Calculated properties

wurtzite-structure Al0.75Sc0.25N with 4.17% of its cation sites occupied by Lu, fully relaxed, single Al34Sc12Lu2N48 SQS, single domain by r²SCAN (remark: not checked against measurements) -> e33 2.19 C m⁻², e31 -0.69 C m⁻², e15 -0.26 C m⁻², effective piezoelectric stress coefficient e31,f of a clamped film -1.85 C m⁻²
wurtzite AlN co-doped with Mg (16.7% of cation sites) and Ti (16.7% of cation sites), fully relaxed, single Al32Mg8Ti8N48 SQS, single domain by r²SCAN (remark: not checked against measurements) -> e33 1.82 C m⁻², e31 -0.56 C m⁻², e15 -0.21 C m⁻², effective piezoelectric stress coefficient e31,f of a clamped film -1.39 C m⁻²
Ba-doped polar orthorhombic HfO2 (Pca2₁) with Ba on 6.25% of cation sites and charge-compensating vacancies on 3.12% of O sites, (001) layer strained biaxially by 0%, random alloy modelled by a single Hf30Ba2O62 SQS, no domain walls, long axis as 1 and polarization direction as 3, fluorite taken as the nonpolar reference by LDA (remark: not checked against measurements) -> e33 -1.61 C m⁻², e31 -1.26 C m⁻², e32 -1.72 C m⁻², e15 -0.20 C m⁻², e24 0.50 C m⁻²
polar orthorhombic (Pca21) HfO2 with Si on 6.25% of the cation sites, (001) layer strained biaxially by -2%, random alloy modelled by a single Hf30Si2O64 SQS, no domain walls, long axis as 1 and polarization direction as 3, fluorite taken as the nonpolar reference by LDA (remark: not checked against measurements) -> e33 -0.94 C m⁻², e31 -1.48 C m⁻², e32 -1.89 C m⁻², e15 -0.15 C m⁻², e24 0.96 C m⁻²
polar orthorhombic (Pca21) ZrO2 with Ti on 9.38% of the cation sites, no applied stress, random alloy modelled by one Zr29Ti3O64 SQS, single-domain, axis convention: 1 the longest axis, 3 parallel to P on the fluorite-referenced branch by LDA (remark: not checked against measurements) -> e33 -2.51 C m⁻², e31 -2.70 C m⁻², e32 -2.50 C m⁻², e15 -0.46 C m⁻², e24 0.77 C m⁻²
polar orthorhombic (Pca21) Hf0.5Zr0.5O2 with Y on 6.25% of the cation sites and Ta on 6.25% of the cation sites, (001) film at +2% biaxial strain, one quasi-random Hf14Zr14Y2Ta2O64 cell, single domain, axis 1 the long one and 3 along the polarization as counted from fluorite by r²SCAN (remark: not checked against measurements) -> e33 -2.36 C m⁻², e31 -4.17 C m⁻², e32 -2.36 C m⁻², e15 -0.77 C m⁻², e24 0.37 C m⁻²
wurtzite GaN co-doped with Li (12.5% of cation sites) and P (12.5% of cation sites), fully relaxed, single Ga36Li6P6N48 SQS, single domain by r²SCAN (remark: not checked against measurements) -> e33 0.28 C m⁻², e31 -0.31 C m⁻², e15 -0.22 C m⁻², effective piezoelectric stress coefficient e31,f of a clamped film -0.38 C m⁻²
wurtzite AlN co-doped with Mg (16.7% of cation sites) and Hf (16.7% of cation sites), (0001) film, equibiaxial strain +3%, one SQS realization (Al32Mg8Hf8N48), single polarization domain by LDA (remark: not checked against measurements) -> e33 3.91 C m⁻², e31 -0.73 C m⁻², e15 -0.12 C m⁻², effective piezoelectric stress coefficient e31,f of a clamped film -4.57 C m⁻²